When a (010) slab of MgCuInTe3 (Cm) (8.9 Å slab) is calculated with DFT-LDA (remark: doubtful: it includes the strain energy of another functional's geometry), the surface energy per unit area is 0.42 J/m2.

We ran r²SCAN on the (010) surface of SrPt2SnAs (P21/m) (8.9 Å film) and found that its surface energy per unit area is 0.73 J/m2.

When the (10-11) surface of La2Al2Se (R-3m) (14.9 Å film) is calculated with HSE (remark: doubtful: it includes the strain energy of another functional's geometry), the surface energy per unit area is 1.17 J/m2.

When a (100) slab of SrRhGa3 (I4mm) (6.5 Å slab) is calculated with rev-vdW-DF2 (remark: doubtful: it includes the strain energy of another functional's geometry), the surface energy per unit area is 1.02 J/m2.